Simulation summary

We ran r²SCAN on a free-standing (111) slab, 0.87 nm thick, of TiSi₂ (space group Fddd, No. 70) (shortest axis a, longest axis c, slab of 14 atomic planes terminated by Si on both sides, cut 0.28 Å above the next Si plane, top face carrying an ordered H layer at 4.4 atoms nm⁻²) (remark: not checked against measurements; for the clean film: partly reconstructed from the ideal cut) and found that its surface binding energy per adsorbed H atom with respect to ½ H₂ (negative if favourable, not ZPE-corrected) is -0.34 eV. We ran r²SCAN on a free-standing (110) slab, 1.3 nm thick, of Al₃Sc (space group Pm3̄m, No. 221) (9 atomic layers, Al-terminated on both sides, ordered H adlayer of 4.2 atoms/nm² on the top surface) (remark: not checked against measurements) and found that its surface binding energy per adsorbed H atom with respect to ½ H₂ (negative if favourable, not ZPE-corrected) is -0.22 eV.